First-principles data

Ga3AlP3Sb (R3m), neutral Sb vacancy, 32-atom cell, from the pure elements | BLYP (remark: doubtful: it includes the strain energy of another functional's geometry) | ΔEf: 0.52 eV
ordered GaP₀.₅Sb₀.₅ (010) surface (No. 12), 7.3 Å film | HISS | work function φ: 4.69 eV
Au12Cu3Zn (P4/mmm), In substituting for Au (site 3 of 5), 4.17% In | r2SCAN meta-GGA (remark: doubtful) | average DOS within approximately ±0.4 eV of the Fermi level: 0.279 states/eV per atom
MgRuFeP₂ (No. 119), neutral vacant ruthenium site (Va_{Ru}), 25-atom cell, from the pure elements | DFT (PBEsol) | ΔEf: 1.33 eV